First-principles data

Compound	System	Functional	Remark	Result
β-Si3N4(0001) with surface group densities of 6.0 nm⁻² (OH) and 6.0 nm⁻² (NH)	reaction O-H* + Hf(OiPr)4 → O-Hf(OiPr)3* + iPrOH (Hf(OiPr)4 = tetraisopropoxohafnium), 1.50 nm² cell	r²SCAN+rVV10	the slab has a lower form	H-O distance at the transition state (a bond that the reaction forms) 1.23 Å; Hf-O distance at the transition state (a bond that the reaction forms) 2.24 Å; O-H distance at the transition state (a bond that the reaction breaks) 1.19 Å; Hf-O distance at the transition state (a bond that the reaction breaks) 2.08 Å; lower bound on the transition state's imaginary frequency 953 cm-1; zero-point correction to the transition-state energy (relative to the separated reactants) -0.03 eV
bare Mo(110)	reaction C5H7O2* + H2O → Hacac + OH* at a full inhibitor layer of acetylacetone (enol) (bound by Hacac → C5H7O2* + ½ H2; 3.3 per nm²), 1.54 nm² cell	r²SCAN+rVV10	the reference surface relaxed to a lower form	H-O distance at the transition state (a bond that the reaction forms) 1.33 Å; O-H distance at the transition state (a bond that the reaction breaks) 1.09 Å; lower bound on the transition state's imaginary frequency 256 cm-1
a-Al2O3 (7.2 OH/nm²)	reaction CF3C2H4SH → C3H4F3S* + H* (by S-H scission), 1.11 nm² cell	r²SCAN+rVV10	one patch of a glass that a learned potential made; the slab has a lower form	H-O distance at the transition state (a bond that the reaction forms) 1.25 Å; S-Al distance at the transition state (a bond that the reaction forms) 2.39 Å; S-H distance at the transition state (a bond that the reaction breaks) 1.68 Å; lower bound on the transition state's imaginary frequency 923 cm-1
a-SiO2 (4.1 OH/nm²)	reaction BuSH → SBu* + H* (by S-H scission, opening one of the surface's Si-O bonds; BuSH = butanethiol), 1.45 nm² cell	r²SCAN+rVV10	one patch of a glass that a learned potential made; the slab has a lower form	H-O distance at the transition state (a bond that the reaction forms) 1.32 Å; S-Si distance at the transition state (a bond that the reaction forms) 2.30 Å; S-H distance at the transition state (a bond that the reaction breaks) 1.53 Å; O-Si distance at the transition state (a bond that the reaction breaks) 1.89 Å; lower bound on the transition state's imaginary frequency 1027 cm-1
adsorbate-free amorphous InGaZnO4	reaction NH3 → NH2* + H* (dissociative adsorption), 1.16 nm² cell	r²SCAN+rVV10	one patch of a glass that a learned potential made	H-O distance at the transition state (a bond that the reaction forms) 0.98 Å; N-Zn distance at the transition state (a bond that the reaction forms) 1.93 Å; H-N distance at the transition state (a bond that the reaction breaks) 2.04 Å
a-HfO2 (6.7 OH/nm²)	reaction CF3C2H4SH → C3H4F3S* + H* (by S-H scission), 1.19 nm² cell	r²SCAN+rVV10	one patch of a glass that a learned potential made	H-O distance at the transition state (a bond that the reaction forms) 1.24 Å; S-Hf distance at the transition state (a bond that the reaction forms) 2.73 Å; S-H distance at the transition state (a bond that the reaction breaks) 1.63 Å; lower bound on the transition state's imaginary frequency 442 cm-1
clean tungsten (110) surface	reaction C4H10O3P* + H2O → BuPO3H2 + OH* at a full inhibitor layer of butylphosphonic acid (bound by BuPO3H2 → PC4H10O3* + ½ H2; 5.4 per nm²), 1.48 nm² cell	r²SCAN+rVV10	-	H-O distance at the transition state (a bond that the reaction forms) 1.06 Å; O-H distance at the transition state (a bond that the reaction breaks) 1.47 Å; O-W distance at the transition state (a bond that the reaction breaks, shorter of two) 2.18 Å; O-W distance at the transition state (a bond that the reaction breaks, longer of two) 2.47 Å; lower bound on the transition state's imaginary frequency 231 cm-1; zero-point correction to the transition-state energy (relative to the separated reactants) 0.06 eV
O-terminated TiN(111) with 1 ML O on the sites of the next N layer and H on 1/3 of the O atoms	reaction C5H13O3Si* + H* → C5H14O3Si at a full inhibitor layer of trimethoxy(propyl)silane (bound by Si(nPr)(OMe)3 + H* → SiC5H13O2* + CH4O; 1.8 per nm²), 1.62 nm² cell	r²SCAN+rVV10	-	H-O distance at the transition state (a bond that the reaction forms) 1.16 Å; O-H distance at the transition state (a bond that the reaction breaks) 1.32 Å; lower bound on the transition state's imaginary frequency 859 cm-1
amorphous WO3 surface bearing 4.1 OH groups per square nanometer, a model of the native oxide on W metal	reaction Ru(tmm)(CO)3 → C7H5O3Ru* + H* (by C-H scission; Ru(tmm)(CO)3 = tricarbonyl(trimethylenemethane)ruthenium), 1.46 nm² cell	r²SCAN+rVV10	one patch of a glass that a learned potential made	H-O distance at the transition state (a bond that the reaction forms) 1.30 Å; C-W distance at the transition state (a bond that the reaction forms) 2.20 Å; C-H distance at the transition state (a bond that the reaction breaks) 1.35 Å; lower bound on the transition state's imaginary frequency 1164 cm-1
clean RuO2(110)	reaction aniline → NHPh* + H* (by N-H scission), 1.18 nm² cell	r²SCAN+rVV10	r2SCAN+rVV10's magnetism here may be an artefact	H-O distance at the transition state (a bond that the reaction forms) 1.21 Å; N-H distance at the transition state (a bond that the reaction breaks) 1.33 Å; lower bound on the transition state's imaginary frequency 1206 cm-1
amorphous MoO3 with 4.1 OH per nm² (a model of molybdenum's native oxide)	reaction C3H9OSi* + H2 → C3H10OSi + H* at a full inhibitor layer of (dimethylamino)trimethylsilane (bound by SiMe3(NMe2) + H* → SiC3H9* + C2H7N; 2.7 per nm²), 1.46 nm² cell	r²SCAN+rVV10	one patch of a glass that a learned potential made	H-O distance at the transition state (a bond that the reaction forms) 1.29 Å; H-Mo distance at the transition state (a bond that the reaction forms) 1.98 Å; H-H distance at the transition state (a bond that the reaction breaks) 0.94 Å; O-Mo distance at the transition state (a bond that the reaction breaks, shorter of two) 2.19 Å; O-Mo distance at the transition state (a bond that the reaction breaks, longer of two) 3.06 Å; lower bound on the transition state's imaginary frequency 708 cm-1
a-TiO2 (4.1 OH/nm²)	reaction C5H13O3Si* + H2O → C5H14O3Si + OH* at a full inhibitor layer of trimethoxy(propyl)silane (bound by Si(nPr)(OMe)3 + H* → SiC5H13O2* + CH4O; 2.0 per nm²), 1.46 nm² cell	r²SCAN+rVV10	one patch of a glass that a learned potential made; the reference surface relaxed to a lower form	H-O distance at the transition state (a bond that the reaction forms) 1.07 Å; O-Ti distance at the transition state (a bond that the reaction forms) 2.00 Å; O-H distance at the transition state (a bond that the reaction breaks) 1.45 Å; O-Ti distance at the transition state (a bond that the reaction breaks, shorter of two) 2.17 Å; O-Ti distance at the transition state (a bond that the reaction breaks, longer of two) 2.29 Å; lower bound on the transition state's imaginary frequency 248 cm-1